DFT results

| Crystal | Case | Functional | Remark | Mg 2p3/2 core-level shift with respect to the substrate line [eV] |
|---|---|---|---|---|
| bare MgO(100) | surface Mg atom (bonded to H and 5 O; 0.1 Å above the adsorbate-free surface's top heavy atom; one of 3 alike) beside reacted trisilylamine (rearranged), coverage 0.71 per nm² | HSE06 ΔSCF on r²SCAN+rVV10 geometries | its lab check passed, but had no case like this; other products may be lower | 0.45 |